Calculated properties

crystal; space group; method; permittivity at 633 nm (ε1); permittivity at 633 nm (ε2)
Pt2Th; I4/mmm; r2SCAN; 11; 25
Ga2Mg3RhY3; P-62m; r2SCAN; -1.9; 22